Computed values

Q: What does HSE06 give for Dy₆H₈O₃Cl₄ in P3m1 (remark: 4f levels left out)?
A: The calculated energy band gap is 1.98 eV.

Task: estimate the r2SCAN result for Co₂Ni₃Pt₉ in P2/m.
Answer: calculated energy band gap 0.00 eV

Q: What does r2SCAN give for BaYZr₃Os₂SnS in P4/nmm?
A: The calculated energy band gap is 0.00 eV.

Q: What does r2SCAN give for AcP in P63/mmc?
A: The calculated energy band gap is 0.31 eV.

Q: What does r²SCANh give for La₈BiGa₁₅O₃₆ in Cm?
A: The calculated energy band gap is 3.72 eV.

Task: estimate the HSE06 result for Os₂TiSi in Fm3̄m.
Answer: calculated energy band gap 0.63 eV

Q: What does HSE06 give for Sn₂GeO₆ in P2₁/c?
A: The calculated energy band gap is 3.02 eV.

Task: estimate the r2SCAN result for Mn₂FeN₃ in P3̄m1.
Answer: calculated energy band gap 0.00 eV

Q: What does G0W0 with spin-orbit coupling give for Cd₈Be₃O₁₁ in Cc?
A: The calculated energy band gap is 2.14 eV.

Task: estimate the HSE06 result for MgAl₂SiO₆ in R3.
Answer: calculated energy band gap 7.96 eV

Q: What does r²SCAN+rVV10 give for LiInHfTeSe6 in C2?
A: The calculated energy band gap is 0.85 eV.

Q: What does r²SCAN0 give for Ca₁₅CuO₁₆ in Immm?
A: The calculated energy band gap is 4.40 eV.

Q: What does HSE06 give for Cs₄AgI₃ in P4/mmm?
A: The calculated energy band gap is 1.48 eV.

Task: estimate the HSE06 result for Na2SrTeI2 in Pmmn.
Answer: calculated energy band gap 3.34 eV

Q: What does r2SCAN give for Na₇CuGa₈Si₁₆O₄₈ in C2?
A: The calculated energy band gap is 1.76 eV.

Q: What does HSE06 give for La₂YMgO₅Cl in Pcca?
A: The calculated energy band gap is 4.80 eV.